First-principles data

With DFT (PBEsol), we obtain for Ba6GeO8 (space group Fm-3m) an elastic stiffness c44 of 36.77 GPa, an isotropic Poisson ratio (VRH) of 0.292, a polycrystalline longitudinal sound velocity of 4.895 km s⁻¹, a polycrystalline transverse sound velocity of 2.655 km s⁻¹ and a θ_D^el of 325.1 K.
Calculations on CrRbSe₂ (space group I4̄m2, #119) with SevenNet-0 (machine-learned potential) (remark: doubtful: it relaxed to a cell whose proportions differ from the given one's by over 8%) yield an elastic stiffness c44 of 9.65 GPa, an isotropic Poisson ratio (VRH) of 0.301, a polycrystalline longitudinal sound velocity of 2.840 km s⁻¹, a polycrystalline transverse sound velocity of 1.516 km s⁻¹ and a θ_D^el of 163.2 K.
With PET-OMAD-S (machine-learned potential), we obtain for AlZr₅C₂ (space group P6̄m2, #187) an elastic stiffness c44 of 40.23 GPa, an isotropic Poisson ratio (VRH) of 0.282, a polycrystalline longitudinal sound velocity of 5.469 km s⁻¹, a polycrystalline transverse sound velocity of 3.014 km s⁻¹ and a θ_D^el of 385.0 K.
Calculations on AgCuHgPbTe4 (space group I-4) with PET-OMat-S (machine-learned potential) yield an elastic stiffness c44 of 16.63 GPa, an isotropic Poisson ratio (VRH) of 0.364, a polycrystalline longitudinal sound velocity of 2.822 km s⁻¹, a polycrystalline transverse sound velocity of 1.306 km s⁻¹ and a θ_D^el of 135.4 K.
With EAM (force field), we obtain for WPt2Cu (space group P4/mmm) an elastic stiffness c44 of 72.00 GPa, an isotropic Poisson ratio (VRH) of 0.382, a polycrystalline longitudinal sound velocity of 3.742 km s⁻¹, a polycrystalline transverse sound velocity of 1.633 km s⁻¹ and a θ_D^el of 223.9 K.
With PET-OMat-S (machine-learned potential), we obtain for Cd₇MgS₈ (space group P3m1, #156) an elastic stiffness c44 of 15.75 GPa, an isotropic Poisson ratio (VRH) of 0.351, a polycrystalline longitudinal sound velocity of 4.225 km s⁻¹, a polycrystalline transverse sound velocity of 2.025 km s⁻¹ and a θ_D^el of 229.5 K.
With PET-OMAD-S (machine-learned potential), we obtain for Al₄CuSi (space group R3̄m, #166) an elastic stiffness c44 of 26.10 GPa, an isotropic Poisson ratio (VRH) of 0.336, a polycrystalline longitudinal sound velocity of 6.263 km s⁻¹, a polycrystalline transverse sound velocity of 3.112 km s⁻¹ and a θ_D^el of 407.7 K.
Calculations on Ga₅InNP₄As (space group R3, #146) with GFN1-xTB (tight binding) yield an elastic stiffness c44 of 29.91 GPa, a maximum zone-centre vibrational frequency of the computational cell of 376.0 cm^-1, an excess enthalpy over a mechanical mixture of R3 In₆NP₄As and R3 Ga₆NP₄As of -83.94 meV/atom, an isotropic Poisson ratio (VRH) of 0.280, a Vickers hardness H_V from an empirical formula of 5.478 GPa and a polycrystalline longitudinal sound velocity of 5.206 km s⁻¹.